At the DFT-r2SCAN level, copper gold germanide (CuAuGe) [Pnma, No. 62] shows an E_form of 0.02 eV atom⁻¹.